Simulation summary

* monoclinic BiSb₃SeTe₅ (Cm): SevenNet-0+D3(BJ) (machine-learned potential) formation energy -0.21 eV per atom
* Ga3LuO6 (Cm): SevenNet-0 (machine-learned potential) formation energy -2.28 eV per atom
* PbSnAs2 (R3m): r2SCAN+rVV10 formation energy 0.00 eV per atom
* NiAs-type TiTe: DFT-PBE formation energy -0.61 eV per atom
* trigonal In₃Te₂S (P3̄m1): DFT-PBEsol formation energy -0.32 eV per atom
* monoclinic WTaS₂Se₂ (Pm): DFT-PBEsol (remark: doubtful: it includes the strain energy of another functional's geometry) formation energy -0.86 eV per atom
* orthorhombic Fe₆Co₅Ni (Cmmm): DFT-PBE formation energy -0.04 eV per atom
* tetragonal Pb₃ZrTi₂O₉ (P4/mmm): MACE-MPA-0 (machine-learned potential) formation energy -2.45 eV per atom
* rhombohedral Hf₂Mo₃N₅ (R3̄m): DFT-PBE (remark: doubtful: it includes the strain energy of another functional's geometry) formation energy -0.89 eV per atom
* orthorhombic Rb₂OsCl₃Br₃ (Fmm2): MACE-MPA-0 (machine-learned potential) formation energy -1.20 eV per atom
* Na3TlF6 (Fm-3m): DFT-r2SCAN formation energy -2.47 eV per atom
* tetragonal GaAlP₂ (P4̄m2): DFT (LDA) formation energy -0.50 eV per atom
* BaGd (Pm-3m): SevenNet-0 (machine-learned potential) formation energy 0.24 eV per atom
* In2TeSe (R3m): vdW-DF-C09 formation energy -0.38 eV per atom
* monoclinic Cd₂V₄O₉F₂ (Cm): PBE+U formation energy -2.30 eV per atom
* cubic Co₃Zn₂C (P4₃32): DFT-PBE formation energy 0.02 eV per atom